Calculated properties

According to DFT-LDA, a (010) surface slab of indium antimonide (InSb) (about 9 Å thick, with As for the outermost Sb) has a nearest-neighbor distance averaged over all atoms of 2.826 Å, a thickness between the outermost atoms of 5.452 Å and a first-neighbor distance from a substitutional site to the film's host atoms of 2.699 Å.
At the DFT (PBE) level, Ta2HfSi6 (C222) shows a DOS near E<sub>F</sub> (about ±0.2 eV) of 0.210 states/eV per atom.
At the DFT (PBEsol) level, the C38-type manganese aluminum germanide (100) surface (9.6 Å film) shows a magnetic moment of 0.8 μB/atom.
According to DFT (PBE), a neutral Rh vacancy in RhPt2 (P-3m1) (under +1.5% of biaxial strain in the (0001) plane ({111} on the underlying cubic axes), 27-atom cell) has a mean outward relaxation of the nearest neighbours around the defect of -0.049 Å and a maximum host-atom displacement of 0.058 Å.
At the DFT (PBEsol) level, a neutral Si-on-Nb antisite in NbSiC2 (P3m1) (36-atom cell) shows a DOS near E<sub>F</sub> (about ±0.4 eV) of 0.368 states/eV per atom.
According to HSE06@PBE, a free-standing 2D crystal of Mo1 S1 Se1 (P-3m1, No. 164) (1 layer) (remark: doubtful) has an ionization potential (IP) of 6.2 eV.
According to DFT (PBE), Mo substituting for Nb in AlNbO4 (Cmmm) (under +2% of biaxial strain in the (001) plane ({001} on the underlying tetragonal axes), 1 in 4) (remark: doubtful) has a maximum local spin moment of 0.621 Bohr magnetons.
At the SevenNet-0 (machine-learned potential) level, a (100) slab of LiCuO<sub>2</sub> (lithium copper oxide) (C2/m, No. 12) (5.0 Å film) shows a γ<sub>surf</sub> of 0.2 J/m².
According to PBE+U, a free-standing 2D crystal of CdCl2-type cobalt chloride (R-3m, No. 166) (4 layers) has a maximum local spin moment of 2.654 Bohr magnetons.
At the DFT (PBEsol) level, a (10-10) slab of Cr<sub>3</sub>NiSb<sub>4</sub> (chromium nickel antimonide) (P-3m1, No. 164) (3.4 Å film) shows a DOS near E<sub>F</sub> (about ±0.2 eV) of 0.680 states/eV per atom, a spin polarization near E<sub>F</sub> of -18.81 % and a maximum local spin moment of 3.126 Bohr magnetons.
At the revPBE level, the ordered HgSe<sub>0.5</sub>Te<sub>0.5</sub> (11-20) surface (P3m1, No. 156) (9.1 Å film) (remark: doubtful: it includes the strain energy of another functional's geometry) shows a γ<sub>surf</sub> of 0.0 J/m².
At the r2SCAN meta-GGA level, a potassium atom occupying a barium lattice site (K<sub>Ba</sub>) in ordered Ba<sub>0.5</sub>Sr<sub>0.5</sub> (Pm-3m, No. 221) (1 in 16) (remark: doubtful: it includes the strain energy of another functional's geometry) shows a substitution energy of 0.4 eV.
According to DFT (PBE), a (010) slab of Au<sub>3</sub>In<sub>2</sub>Sb (gold indium antimonide) (C2/m, No. 12) (7.9 Å film) has a WF of 4.0 eV.
At the WC level, CdI2-type platinum dioxide shows a computed min. direct gap of 1.941 eV.
According to PBE+D3(BJ), the Al1 Bi1 In1 Sb1 (11-20) surface (R3m, No. 160) (6.9 Å film) has an ionization potential (IP) of 4.3 eV.
At the DFT (PBE) level, Nb2CO (R-3m) shows a DOS near E<sub>F</sub> (about ±0.4 eV) of 0.334 states/eV per atom.